DFT results

## Zr2Hf3Se10, freestanding sheet
HSEsol results
electron affinity: 5.02 eV

## Zn5MnZr5Hf [#44]
r²SCAN results
crystal density: 7.868 g/cm³
avg. NN distance rNN: 2.809 Å
unit-cell parameter a: 4.666 Å
unit-cell edge length b: 13.90 Å
unit-cell parameter c: 6.615 Å
Zr–neighbour distance averaged over the 14 closest atoms: 3.046 Å

## K2SiF2Br2Cl2 [Fmmm]
GGA-PBEsol results
static relative permittivity: 7.4

## ZnAg2Sc [#99]
PET-OMAD-S (machine-learned potential) results
enthalpy of formation: -0.21 eV per atom